{"formula": "Al substituting for Ti at the coincidence interface of C54 TiSi2(001) with Ta-terminated WC-type TaN(0001)", "case": "substituting on the most open Ti site, one solute atom per 1.38 nm², matched at 7:19 surface cells, rotated by 4.2°, TaN strained by -1.2% and -1.8%, with a the shortest axis and c the longest", "xc": "DFT-r2SCAN", "remark": "not checked against measurements; an idealized interface, with no sites tried inside the TaN; the host has moments that may be an artifact", "segregation energy from a substitutional site in bulk TiSi2 (negative if bound) [eV]": -1.93}
{"formula": "C14 CdCu2", "xc": "DFT-PBEsol", "remark": "not checked against measurements", "product ρλ of resistivity and mean free path (constant mean free path, along a) [×10⁻¹⁶ Ω m²]": 8.81, "product ρλ of resistivity and mean free path (constant mean free path, along c) [×10⁻¹⁶ Ω m²]": 10.6, "product ρλ of resistivity and mean free path (constant mean free path, averaged over directions) [×10⁻¹⁶ Ω m²]": 9.32}
{"formula": "clean Si(001)-2×1", "case": "band of the symmetric C-H stretch of CH3 bonded to Si (one mode per cell) at the reacting site after the step SiH3CH3(g) → SiH2CH3* + H* (at neighbouring atoms of two dimers in one row (bare Ge and bare Ge)), 2.4 nm² cell", "xc": "rev-vdW-DF2", "remark": "not checked against measurements; the product may have lower forms", "infrared intensity (per cell, field normal to the surface) [km/mol]": 0.1}
{"formula": "the reaction Al(N(CH3)2)3Cl* → Al(N(CH3)2)2Cl* + N(CH3)2* on Al/Ir-terminated IrAl(110)", "xc": "harmonic transition-state theory on RPBE//rev-vdW-DF2", "remark": "DFT didn't follow the whole path", "log10 of the forward rate constant in s⁻¹ (200 °C)": 7.7, "log10 of the forward rate constant in s⁻¹ (300 °C)": 8.6, "log10 of the forward rate constant in s⁻¹ (400 °C)": 9.2, "log10 of the backward rate constant in s⁻¹ (300 °C, per site at unit coverages)": 0.4}
{"formula": "Al at the Cu(111)/Ru(0001) coincidence interface", "case": "one solute atom per 0.72 nm², matched at 13:12 surface cells, rotated by 16.1°, Ru strained by -2.7% and -2.7%", "xc": "DFT-PBEsol", "remark": "not checked against measurements; an idealized interface, with no sites tried inside the Ru", "segregation energy from a substitutional site in bulk Cu (negative if bound) (most stable site) [eV]": -0.34}
{"formula": "isolated system of one neutral argon atom and one neutral osmium atom", "case": "lowest electronic state found, relative to the separate atoms", "xc": "scalar-relativistic CCSD(T)", "remark": "not checked against measurements; lacks spin-orbit coupling, which matters here", "interaction energy (1 Å apart) [eV]": 141.2, "interaction energy (1.1 Å apart) [eV]": 89.48, "interaction energy (1.2 Å apart) [eV]": 58.06, "interaction energy (1.3 Å apart) [eV]": 38.22, "interaction energy (1.4 Å apart) [eV]": 25.39, "interaction energy (1.5 Å apart) [eV]": 17.03}
{"formula": "gas-phase reaction TaBr5 + H2 → TaHBr4 + HBr", "xc": "CCSD(T)//PBE0-D3(BJ)", "remark": "not checked against measurements", "activation enthalpy at 298 K (one step, from separated reactants) [kJ/mol]": 109.4}
{"formula": "reaction Al(CH3CH(CH2)CH3)2(N(CH3)2)* → Al(CH3CH(CH2)CH3)(N(CH3)2)* + CH3CH(CH2)CH3* on Al-terminated Al3Ta(110)", "xc": "rev-vdW-DF2", "remark": "this method missed its lab check; the saddle is mainly another motion than the bond's breaking", "activation barrier from the adsorbed reactant [eV]": 0.09, "energy of the transition state relative to the gas-phase reactant [eV]": -2.01}
{"formula": "Al3Zr", "sg": "I4/mmm", "case": "interstitial Zr, D023 structure", "xc": "LAK + defect scattering theory", "remark": "not checked against measurements; another form may be the real one", "residual resistivity in the dilute limit (averaged over directions) [μΩ cm per at.%]": 17.7}
{"formula": "HfSiO4", "sg": "I41/amd", "case": "Mo on Si's site", "xc": "DFT-r2SCAN", "remark": "the spin is unsure", "unpaired electrons (charge +2)": 0.0, "unpaired electrons (charge +1)": 1, "unpaired electrons (charge 0)": 2, "unpaired electrons (charge -1)": 3, "unpaired electrons (charge -3)": 3, "unpaired electrons (charge -4)": 2}
{"formula": "bare Ir(111)", "case": "surface Ir atom (bonded to 9 Ir, and to O of the adsorbate; level with the adsorbate-free surface's top heavy atom) beside intact adsorbed SO2, coverage 0.98 per nm²", "xc": "RPBE ΔSCF on r2SCAN+rVV10 geometries", "core-level Ir 4f7/2 binding energy (from the Fermi level, calibrated to one measured line) [eV]": 60.65, "core-level Ir 4f7/2 binding-energy shift (relative to the substrate's own line) [eV]": -0.16}
{"formula": "interstitial Ir in amorphous HfO2", "case": "charge +2, Fermi level at mid-gap, mean over cells' lowest sites", "xc": "HSE06 on r2SCAN geometries", "remark": "not checked against measurements; a learned potential made the glass; the glass settled further in some cells", "solution energy (against a free Ir atom) [eV]": -3.38}
{"formula": "the reaction NH2* + O* → NH* + OH* on Mo/N-terminated β-Mo2N(001)", "xc": "optB88-vdW//rev-vdW-DF2", "remark": "not checked against measurements", "reaction energy (each species adsorbed separately) [eV]": 0.12}
{"formula": "ligand detachment step from AlH2(hfac)* to AlH2* + hfac* at the Rh(111) surface", "case": "hfac: hexafluoroacetylacetonate", "xc": "harmonic transition-state theory on RPBE//rev-vdW-DF2", "remark": "a bond is so stretched that an adsorbate may be little more than its pieces; only an estimate, as no saddle converged", "log10 of the backward rate constant in s⁻¹ (300 °C, per site at unit coverages)": 7.8}
{"formula": "wurtzite aluminum nitride", "sg": "#186", "case": "Ni(Al) center, net spin 3 μB at charge 0 and 2 μB at charge -1", "xc": "DFT-r2SCAN", "remark": "such barriers missed their lab check, and real ones can be far lower", "Marcus capture barrier (electron capture at charge 0) [eV]": 2.20, "classical capture barrier from the configuration-coordinate curves (hole capture at charge -1) [eV]": 1.01, "Marcus capture barrier (hole capture at charge -1) [eV]": 0.85}
{"formula": "the reaction MoO2Br2* + B* → MoO2Br* + BBr* on Mo(110)", "xc": "RPBE//rev-vdW-DF2", "remark": "this method puts whole depositions too far uphill", "reaction energy (each species adsorbed separately) [eV]": 0.43}
{"formula": "gaseous 4-ClC6H4NH2", "case": "name: 4-chloroaniline", "xc": "binary-encounter-Bethe (BEB) theory on Hartree-Fock orbitals with an ωB97M-V threshold", "remark": "not checked against measurements", "electron energy at the peak of the ionization cross section [eV]": 74}
{"formula": "Pca2_1 HfO2 (001) slab in vacuum (6 cation layers)", "case": "polar axis c, 1×2 cell, with 3 × (F⁻ added on the positive face and O replaced by F on the negative face) per 52 Å² cell", "xc": "r2SCAN+rVV10", "remark": "not checked against measurements; it may have no barrier to the lower form; only metastable; the k-mesh can miss a band edge", "ionisation energy (polarization's positive face) [eV]": 7.60, "ionisation energy (polarization's negative face) [eV]": 8.20, "electron affinity (polarization's positive face) [eV]": 2.84, "electron affinity (polarization's negative face) [eV]": 3.43, "computed band gap (counting any surface states) [eV]": 4.8}
{"formula": "a free-standing (-111) film of 6 cation layers cut from monoclinic (P21/c) Hf0.5Zr0.5O2", "case": "Hf and Zr in alternate planes, bare, doped with 1 Ti for Hf per 44 Å² cell, dopants in the second cation layer", "xc": "one-shot HSE06 on r2SCAN+rVV10 orbitals and geometries", "remark": "not checked against measurements; the k-mesh can miss a band edge", "ionisation energy (face near the dopants) [eV]": 7.60, "ionisation energy (far face) [eV]": 7.55, "electron affinity (face near the dopants) [eV]": 2.79, "electron affinity (far face) [eV]": 2.74, "computed band gap (counting any surface states) [eV]": 4.8}
{"formula": "substrate-free ZrO2 film 8 cation layers thick, cut parallel to the (-101) plane of the monoclinic P21/c crystal", "case": "with 1 × (O added as a peroxide) on each face per 35 Å² cell", "xc": "r2SCAN+rVV10", "remark": "not checked against measurements", "surface stress along the cell's 5.23 Å edge (positive if tensile) [N/m]": -0.63, "surface stress perpendicular to the cell's 5.23 Å edge (positive if tensile) [N/m]": 3.47, "magnitude of the shear surface stress along the cell's 5.23 Å edge [N/m]": 0.31}
{"formula": "dissociative electron attachment to gas-phase SbCl5 yielding Cl⁻ and SbCl4", "xc": "ωB97M-V//ωB97X-D3(BJ)", "remark": "not checked against measurements", "thermochemical threshold energy at 0 K [eV]": -1.18}
{"formula": "NiAl (nickel monoaluminide)", "sg": "#221", "case": "Br(i) center, most stable site, Br next to 4 Ni and 4 Al, Br taken from HBr with release of H2", "xc": "RPBE on rescaled r2SCAN geometries", "remark": "not checked against measurements; the small cell strains the interstitial, raising its energy", "solution energy (without zero-point energy) [eV]": 7.74, "solution energy (with zero-point energy from r2SCAN) [eV]": 7.76}
{"formula": "+2 charge state of a peroxide created by self-trapping of holes in a-In-Ga-O (In-to-Ga ratio of 1 to 2)", "case": "on atoms within a few Å of an O site at the top of the valence band, originally bonded to Ga at 1.85 Å, Ga at 1.89 Å, Ga at 1.92 Å, Fermi level at the conduction band minimum, against the perfect film", "xc": "DFT-r2SCAN", "remark": "a learned potential made the glass; not checked against measurements, and a related check on crystals missed; one site in one model", "formation energy (charge +2) [eV]": 3.15}
{"formula": "clean α-Al2O3(0001)", "case": "C atom (bonded to 3 H and N; one of 6 alike) of intact adsorbed SiH(NMe2)3, coverage 0.73 per nm²", "xc": "HSE06 ΔSCF on r2SCAN+rVV10 geometries", "remark": "not checked against measurements", "core-level C 1s binding-energy shift (relative to C bonded to 3 H and N in gaseous SiH(NMe2)3) [eV]": 0.41}
{"formula": "Pca2₁ Hf0.5Zr0.5O2 with 3.12% Ca on cation sites, compensated by vacancies on 1.56% of O sites", "case": "(001) film at -1% biaxial strain, one quasi-random Zr16Hf15CaO63 cell", "xc": "HSE06 on r2SCAN+rVV10 geometries", "remark": "not checked against measurements", "computed band gap (counting any defect levels) [eV]": 5.1}
{"formula": "InGaZnO4 (amorphous, low density, 4.75 g/cm³)", "case": "mean spectrum of 8 random O atoms, defect-free, quenched sample 1, 1 eV broadening, energy scale calibrated to ZnO's measured peak", "xc": "LAK with a full core hole on r2SCAN geometries", "remark": "not checked against measurements; a learned potential made the glass", "peak cross-section of the O K-edge absorption (the only peak) [Mb]": 0.89}
{"formula": "gaseous mmp", "case": "name: 1-methoxy-2-methyl-2-propoxyl radical", "xc": "PBE0-D3(BJ)//ωB97X-D3(BJ)", "remark": "this method's mean absolute error is over its lab check's limit", "adiabatic electron affinity [eV]": 1.79}
{"formula": "substitutional Si atom in the top layer of Al(111)", "xc": "RPBE on rescaled rev-vdW-DF2 geometries", "remark": "the same calculation in rev-vdW-DF2 missed its lab check on pure metals", "substitution energy (Si taken from solid Si, Al returned to solid Al) [eV]": 0.38, "segregation energy (from the like site 4.7 Å deep, negative if this site is favored) [eV]": -0.10}
{"formula": "clean RuAl(110)", "case": "C atom (in C12H13Ru; bonded to H, 2 C and Ru; one of 5 alike) of reacted (benzene)(1,3-cyclohexadiene)ruthenium (split into C12H13Ru (on Al and Ru) and H (on Ru)), coverage 1.00 per nm²", "xc": "r2SCAN ΔSCF on r2SCAN+rVV10 geometries", "remark": "not checked against measurements; other products may be lower", "core-level C 1s binding-energy shift (relative to C bonded to H, 2 C and Ru in gaseous Ru(C6H6)(chd), 1.42, 1.42 and 2.21 Å from its heavy neighbours, after adding the adsorbate-free surface's work function) [eV]": -1.30, "initial-state part of the C 1s shift (relative to C bonded to H, 2 C and Ru in gaseous Ru(C6H6)(chd), 1.42, 1.42 and 2.21 Å from its heavy neighbours, after adding the adsorbate-free surface's work function) [eV]": 1.00, "final-state (screening) part of the C 1s shift (relative to C bonded to H, 2 C and Ru in gaseous Ru(C6H6)(chd), 1.42, 1.42 and 2.21 Å from its heavy neighbours, after adding the adsorbate-free surface's work function) [eV]": -2.30}
{"formula": "the 180° domain wall on (21-30) in wurtzite Al0.917Ga0.083N", "case": "an IDB* with a kink every 2½ cells, whose step moves those kinks, one random arrangement of 216 sites", "xc": "r2SCAN+rVV10", "lattice constant a (of a single domain) [Å]": 3.109, "lattice constant c (of a single domain) [Å]": 4.993}
{"formula": "amorphous indium gallium zinc oxide with an atomic ratio of In:Ga:Zn = 1:1:4", "case": "Zn atom (bonded to 4 O at 1.89 to 2.01 Å), defect-free, quenched sample 1", "xc": "HSE06 on r2SCAN geometries", "remark": "such values missed their lab check; a learned potential made the glass", "quadrupole coupling C_Q of ⁶⁷Zn [MHz]": 13.1}
{"formula": "unsupported (0001) slab of corundum-type α-Ga2O3 (space group R-3c) containing 6 cation layers", "case": "indexed on a 5.0 × 5.0 × 13.4 Å cell, with 2 H2O taken up on each face per 22 Å² cell", "xc": "r2SCAN+rVV10", "remark": "not checked against measurements; some molecules are loosely bound and turn easily; sensitive to the arrangement of H", "magnitude of the difference between its faces' vacuum levels [eV]": 0.00, "change in ionisation energy from the bare film (from the bulk band edge, mean of both faces) [eV]": 0.18}